First-principles data

surface decomposition of AlHF2* to AlHF* + F* on the Al termination of NiAl(100); optB88-vdW//rev-vdW-DF2 (remark: the same calculation in rev-vdW-DF2 missed its lab check); activation energy (Ea) relative to the adsorbed reactant state: 0.44 eV; ETS − E(gas-phase reactant): -2.13 eV
amorphous In-Ga-Zn oxide (In:Ga:Zn = 2:1:1), Ga atom (with a share of the trapped electrons; neighbours O at 1.85, 1.85 and 1.99 Å; nearest metal Ga at 2.41 Å; 1.76 Å from the defect) at an O vacancy with one H 2.2 Å away (charge -1; as H on metal; the missing O was bonded to 1 In and 2 Ga; the metals nearest to the vacant site are Ga at 1.0 Å, Ga at 1.8 Å, In at 2.7 Å, In at 3.0 Å and Zn at 3.4 Å); r²SCAN (remark: a learned potential made the glass; metals trap two of the electrons, and in HSE06 such forms are almost never as stable as charge +1); s-electron gain inside the atomic sphere vs. the same atom with no defect: 0.08
gas-phase reaction SiBr3I + HI → SiBr2I2 + HBr; PW6B95-D3(BJ)//ωB97X-D3(BJ); enthalpy of reaction at 298 K: 8.6 kJ mol⁻¹
HI adsorbed on Si-terminated NiSi2(111) precovered with 6.9 I per nm², 1.15 nm² cell; r2SCAN+rVV10//rev-vdW-DF2 (remark: the same calculation in rev-vdW-DF2 missed its lab check on clean surfaces; an adsorbed state may be short-lived); Ead (negative = bound): -0.38 eV
amorphous In-Ga-Zn-O (In:Ga:Zn = 1:2:1), Ga atom (bonded to 4 O; 2.70 Å from the defect) at an O vacancy holding one H (charge +1; as H on metal; the missing O was bonded to 2 Ga and 1 Zn; nearest metals Ga at 1.6 Å, Zn at 2.6 Å, Ga at 2.7 Å, Ga at 2.9 Å and Ga at 3.1 Å); LAK on r2SCAN geometries (remark: such values missed their lab check; a learned potential made the glass); ⁷¹Ga C_Q: 28.2 MHz
α-cristobalite SiO2(101) with 4.9 single silanols per nm², reaction O-Sc(C5H5)2* + H2O → O-Sc(C5H5)(OH)* + CpH (co-reactant's ligand exchange; following O-H* + ScCp3 → O-Sc(C5H5)2* + CpH; the grafted Sc is bonded to one O and one OH of the surface), 1.63 nm² cell; rev-vdW-DF2//r2SCAN+rVV10 (remark: not checked against measurements); final-state energy with the by-product desorbed, referenced to the isolated reactants: 0.27 eV; energy of reaction ΔEr at the most favourable site studied (reactants and products both separated): -0.49 eV; ΔE_rxn from separated reactants to products still adsorbed on the surface: -0.51 eV; desorption energy of the gas-phase product: 0.78 eV
substitutional Se on the Si site with added H near the SiO2/Si(001) interface, z = 3.7 Å into Si, with z = 0 at interface 1; HISS (remark: one site in one model; shallow levels aren't counted); equilibrium charge state for any Fermi level position in the Si gap: 1 e
O vacancy near the interface between monoclinic HfO2(001) and amorphous SiO2, HfO2 on top, 0.5 Å into the monoclinic HfO2 from interface 2, total charge +2, reaction: H in the O vacancy + H on a nearby anion → the vacancy + H2; r2SCAN + transition-state theory with a kT/h prefactor (remark: one path at one site in one model; an end point may not be fully relaxed; more than one step, with one saddle converged; the path dips below its start; not checked against measurements); order of magnitude, log10(k/s⁻¹), of the forward rate with zero-point vibrational energy correction at 125 °C: 8.7; order of magnitude, log10(k/s⁻¹), of the forward rate with zero-point vibrational energy correction at 400 °C: 10.7
bare (0001) surface of α-Al2O3, C atom (bonded to 2 H and O, and to O of the surface) of intact adsorbed HCHO, at a coverage of 0.73/nm²; HSE06 ΔSCF on r2SCAN+rVV10 geometries; C 1s binding energy (referenced to the vacuum level of the adsorbate-free surface, calibrated to one measured line): 292.39 eV
CaF2(111), ligand transfer F* + SiCl2(CH3)2 → Cl* + SiFCl(CH3)2, which hands Cl to a top Ca atom (originally bonded to 7 F), 1.52 nm² surface cell; transition-state theory on r2SCAN+rVV10 (remark: this method missed its lab check on barriers; a lower path may exist); log10(rate/s⁻¹) per free site, from the gas at 1 Torr and 150 °C: -0.8; log10(rate/s⁻¹) per free site, from the gas at 1 Torr and 250 °C: -0.7; log10(rate/s⁻¹) per free site, from the gas at 1 Torr and 350 °C: -0.5; log10 of the kinetic constant in s⁻¹ for the adsorbed molecule passing over the barrier at 150 °C: 6.0; log10 of the kinetic constant in s⁻¹ for the adsorbed molecule passing over the barrier at 250 °C: 7.1; log10 of the kinetic constant in s⁻¹ for the adsorbed molecule passing over the barrier at 350 °C: 7.8
Ga2O3 in the amorphous phase, O atom (bonded to 4 Ga; 2.53 Å from the defect) at an O vacancy (charge +2; the missing O was bonded to 3 Ga; nearest metals Ga at 1.4 Å, Ga at 2.0 Å, Ga at 2.3 Å, Ga at 2.7 Å and Ga at 3.3 Å); HSE06 on r2SCAN geometries (remark: such values missed their lab check; a learned potential made the glass; the sign means little, as η is near 1); C_Q(¹⁷O): -3.71 MHz
amorphous In-Ga-Zn-O (In:Ga:Zn = 5:1:6), Ga atom (bonded to 4 O; 2.57 Å from the defect) at an O vacancy (charge +2; the missing O was bonded to 3 In and 1 Ga; nearest metals In at 2.4 Å, In at 2.5 Å, Ga at 2.6 Å, In at 2.8 Å and Zn at 3.4 Å); r²SCAN (remark: not checked against measurements; a learned potential made the glass; without the cell's charged background, about 0.2 eV higher per unit of positive charge; with the core hole its sign may differ); initial-state Ga 1s core-level shift (CLS) from the mean Ga binding energy in the defect-free film: 0.21 eV; initial-state Ga 1s core-level binding energy shift relative to the same atom in the defect-free structure: 0.45 eV
the aqueous cleavage of the Si-P bond of SiH2(OH)-PH2 (a cluster model of phosphorus-doped silicon) by water (helped by H3PO4), 3 further explicit waters, etchant at 1 mol/L, associative path; ωB97M-V/SMD//B3LYP-D4 (remark: this method missed its lab check); electronic energy of the pre-reaction complex with respect to the separated reactants: -37.0 kJ mol⁻¹; electronic energy of the first transition state relative to the separated reactants (2 H transfers): 31.0 kJ/mol; electronic energy of the first intermediate relative to the separated reactants (with the bond whole): -2.8 kJ/mol; electronic energy of the second transition state (formation of the Si–O bond) with respect to the isolated reactants: 23.0 kJ mol⁻¹; Eel(INT2, adduct) − Eel(separated reactants): -15.5 kJ mol⁻¹; ΔEel of TS3 relative to the separated reactants, Si-P cleavage and 4 H transfers: -14.8 kJ mol⁻¹
m-HfO2, C incorporated on the O sublattice paired with In incorporated on the Hf sublattice (C_O–In_Hf), ground-state structure at each charge state q; HSE (remark: the pair may not be bound; the supercell may bias an open shell's anisotropy; its two charges lie on unlike sites or axes; not checked against measurements); CTL (0/-3) referenced to the valence band edge, cell volume changed hydrostatically by -1.5%: 3.337 eV; CTL (0/-3) referenced to the valence band edge, cell volume changed hydrostatically by +1.5%: 3.238 eV; defect level E(0/-3) − Ev, (001) biaxial strain of -2%: 3.425 eV; defect level E(0/-3) − Ev, (001) biaxial strain of +2%: 3.181 eV; thermodynamic transition level ε(0/-3) relative to the valence band maximum, uniaxial stress along [100] giving -1% strain: 3.328 eV; thermodynamic transition level ε(0/-3) relative to the valence band maximum, uniaxial stress along [100] giving +1% strain: 3.238 eV
the first transition state in the aqueous cleavage of the W-O bond of WO2(OH)-OWO2OH (a cluster model of WO3) by HF, no further explicit waters, etchant at 1 mol/L, a path on which the metal first binds the new group; at this point: W-F forms and H transfer; ωB97M-V/SMD//B3LYP-D4; Wiberg bond index of the W–O bond to the leaving group: 0.62; IAO partial charge of the central W: 2.12 e; leaving O atom charge (IAO): -0.78 e; Wiberg bond index of the forming W–F bond: 0.21
amorphous In-Ga-Zn oxide (In:Ga:Zn = 2:3:1), Ga atom (bonded to 4 O; 2.95 Å from the defect) at an O vacancy (charge +2; the missing O was bonded to 1 In and 2 Ga; nearest metals In at 1.9 Å, Ga at 2.5 Å, Ga at 2.6 Å, Ga at 3.0 Å and Ga at 3.3 Å); HSE06 on r2SCAN geometries (remark: such values missed their lab check; a learned potential made the glass); ⁷¹Ga C_Q: 16.3 MHz
bare Cu(100), gain peak (mostly the antisymmetric C-H stretch of CH3 bonded to Si; the lower in wavenumber of 2 such) in the infrared difference spectrum (after less before, reacting groups only, field normal to the surface, 20 cm-1 line width) of the step SiMe3(NMe2) → SiMe3* + NMe2*, 1.0 nm² cell; r2SCAN+rVV10 (remark: not checked against measurements; the product may have lower forms); IR intensity gain per cell, expressed as a single line of equal peak height: 10 km/mol
H2O(a) → OH(a) + H(a) on Ir(211) precovered with 1.6 hexafluoroacetylacetonato ligands/nm², 1.82 nm² cell, hfac: hexafluoroacetylacetonate; harmonic transition-state theory on rev-vdW-DF2 (remark: this method missed its lab check on clean surfaces' barriers; any barrier to entering the layer is left out); log10 of the reactive sticking coefficient at 300 °C, neglecting site blocking by the layer: -1.0
P63mc GaN containing 2.7×10²¹ cm⁻³ of Sc_Ga substitutional defects (6.25% of Ga sites), neutral dopants arranged periodically, fixed undoped r2SCAN cell, without spin-orbit interaction; LAK on r2SCAN geometries (remark: not checked against measurements); ratio of free-carrier concentration in the host bands to dopant concentration: 0.00
amorphous GeSe2, reaction Se-Se + HBr → Se-Br + H-Se of one molecule with one Se-Se bond, mean over 3 typical bonds; r2SCAN on r2SCAN+rVV10 geometries (remark: barely checked against measurements; a learned potential made the glass; probably about 0.2 eV too low, to judge by coupled cluster on molecules; many such bonds gave no path; at some sites the attacked bond doesn't fully break; at some sites it includes a lasting rearrangement of the glass); saddle-point energy (isolated molecule + pristine glass taken as zero): 1.42 eV
the aqueous cleavage of the Si-Si bond of Si(OH)3-SiH2BH3⁻ (a cluster model of boron-doped silicon) by HF2⁻, 3 further explicit waters, etchant at 1 mol/L, an alternative to the lowest path found, associative path; LC-ωPBE-D3(BJ)/SMD//B3LYP-D4 (remark: this method missed its lab check; continuum solvation is poor at so high a charge); Gibbs energy of activation at 25 °C taken as the largest increase from the reactants or any preceding minimum: 144.4 kJ mol⁻¹
a 6-layer stack of MoS2 in AbA BcB AbA BcB CaC AbA stacking, sites lettered from the bottom, anions in capitals; rev-vdW-DF2 (remark: not checked against measurements); mean on-site electrostatic potential of layer 2 with respect to that of layer 1 (layers labeled from the bottom): -51.4 mV; mean on-site electrostatic potential of layer 3 with respect to that of layer 2 (layers labeled from the bottom): 60.6 mV; mean on-site electrostatic potential of layer 4 with respect to that of layer 3 (layers labeled from the bottom): -62.2 mV; mean on-site electrostatic potential of layer 5 with respect to that of layer 4 (layers labeled from the bottom): -63.4 mV; mean on-site electrostatic potential of layer 6 with respect to that of layer 5 (layers labeled from the bottom): -71.6 mV
amorphous Si3N4 with 4.3 F and 4.3 NH per nm², with adsorbed OH, adsorbed as the whole molecule, 0.86 per square nanometre; RPBE-D3//r2SCAN+rVV10 (remark: not checked against measurements; one small patch, and a learned potential made the glass; the surface is metastable, as it has a lower form; a bond of the surface opens); energy of adsorption, negative when adsorption is favorable: -3.14 eV
Ti-doped Zn2SnO4 (P4122), 12.5% Ti_Zn, 3.1×10²¹ cm⁻³, charge-neutral periodic doping, site bonded to 6 oxygen atoms, cell fixed to the undoped r2SCAN lattice, no spin-orbit interaction; TASK on r2SCAN geometries (remark: not checked against measurements; dopant states pin the Fermi level, so the carrier count is an estimate; the valence band edge is ill-defined); band centre of the lowest spin-majority Ti d band within the conduction band, measured from the valence band maximum: 3.58 eV; bottom of the lowest-lying majority-spin titanium d band in the conduction band above the valence-band edge: 3.27 eV; top of the lowest majority-spin Ti d level in the conduction band above the valence band edge: 3.76 eV; filling fraction of the lowest majority-spin Ti d level resonant with the conduction band: 100 %; Ti site-projected fraction of the lowest majority-channel Ti d-like CB state: 83 %